Simulation summary

YCuAsO in P4/nmm by r2SCAN meta-GGA -> contrast of the reflectance between polarisations at 555 nm 17 points
Lu5Zr2TiN8 in C2/m by r2SCAN meta-GGA -> contrast of the reflectance between polarisations at 555 nm 3 points
ordered MgHf₀.₅Zr₁.₅N₃ in C2/m, wavelength: 555, thickness: 200 by DFT (PBEsol) -> contrast of the reflectance between polarisations at 555 nm 2 points
Sr2LaY2Se4I2 in R-3m by r2SCAN+rVV10 -> contrast of the reflectance between polarisations at 555 nm 7 points